DFT results

- LiScF4(001) slab in I4_1/a, slab thickness = 5.0 Å: LDA ionization potential 9.25 eV
- RbAuSe in Cmcm, (100) surface, 10.1 Å film: HISS calculated band gap 2.85 eV
- BaMg5Ga2 in Immm, neutral Ba vacancy, 32-atom cell, from the pure elements: SCAN (remark: doubtful: it includes the strain energy of another functional's geometry) formation energy 3.17 eV
- Fe3Co(100) slab in P4/nmm, slab thickness = 4.2 Å: PBEsol density of states within about 0.2 eV of the Fermi level 1.271 states/eV per atom, spin polarisation near the Fermi level -68.83 %, largest spin moment on one atom 2.953 μB
- CdHgZnSe3 in P3m1, Cu substitutional on Zn (Cu_Zn) (site 1 of 2), 1/6 substitution: r2SCAN lattice constant a 4.226 Å, lattice constant c 20.84 Å, mean distance from the doped site to its 4 nearest neighbours 2.481 Å, change in volume per atom -0.712 %
- MoPtNi2 in I4/mmm, neutral Mo vacancy, 32-atom cell, from the pure elements: r2SCAN+rVV10 formation energy 1.18 eV
- Sc2Ge2Te5 in Cm, (010) surface, 5.8 Å film: HSE06 ionization potential 5.37 eV
- IrCo(10-10) slab in P-3m1, slab thickness = 9.2 Å: HSE06 (remark: doubtful) work function 5.03 eV